Calculated properties

Compound  Symmetry  System  Method  Volume [Å³/atom]
beta-indium monoselenide  P6₃/mmc  biaxially strained by +1% in the (0001) plane  SevenNet-l3i5+D3(BJ) (machine-learned potential)  30
ordered PtRuGe₀.₅Si₁.₅  Pm  -  DFT-LDA  14
ordered Mo₀.₅W₀.₅NbSe₄  Pmm2  -  GFN1-xTB (tight binding)  19
ordered Sc₀.₂₅In₀.₂₅Al₀.₅N  P3m1  ε_[0001] = -3%, uniaxial  PET-OMat-S (machine-learned potential)  13